Calculations on Ca3Au4Ga4 (No. 71) with r²SCAN yield a formation energy from the elements of -0.70 eV atom⁻¹.
Calculations on ThCu4Au (No. 216) with r²SCAN yield a formation energy from the elements of -0.30 eV atom⁻¹.
With r²SCAN, we obtain for Cu2Mg11O13 (No. 12) a formation energy from the elements of -2.63 eV atom⁻¹.
Calculations on Sc2BC2 (I4/mmm) with r²SCAN yield a formation energy from the elements of -0.70 eV atom⁻¹.
With r²SCAN, we obtain for calcite-type GaBO3 (R-3c) a formation energy from the elements of -2.33 eV atom⁻¹.
Calculations on Mn3SnC (No. 221) with r²SCAN yield a formation energy from the elements of -0.09 eV atom⁻¹.
Calculations on ThRu3B2 (No. 191) with r²SCAN yield a formation energy from the elements of -0.55 eV atom⁻¹.
With r²SCAN, we obtain for DyPtGa2 (No. 63) a formation energy from the elements of -1.03 eV atom⁻¹.